Computed values

* Cu3AsSe2S2 [C2]: DFT-r2SCAN mass that the first step gives off as Se 6.5 %
* Fe17Mn12 [Fmm2]: DFT-r2SCAN calculated band gap 0.00 eV
* GaRh5Zr2(2 0 1) surface [Pbam]: DFT-r2SCAN work function 4.48 eV
* Cs2HgTe [Fm-3m]: r2SCAN+rVV10 formation energy -0.94 eV per atom
* zinc-blende GaAs [F-43m]: the relaxation of a second structure type (r2SCAN) calculated change of the functional's gap to the rock-salt form -0.96 eV, change of volume to the rock-salt form -16.8 %
* Ge7Y3 [Cmmm]: DFT-r2SCAN calculated band gap 0.00 eV
* Cs3InO3 [P21/c]: derived from DFT (r2SCAN) band gap of the r2SCAN run from which G0W0 starts 2.79 eV
* K2Se5Sn2 [C2/c]: GW (G₀W₀@HSE06) calculated band gap 2.17 eV